First-principles data

## AlH(CH3)I adsorbed on Al-terminated Al3Ta(110)
rev-vdW-DF2 results
adsorbate Al–H bond length: 1.81 Å
adsorbate Al–I bond length: 2.78 Å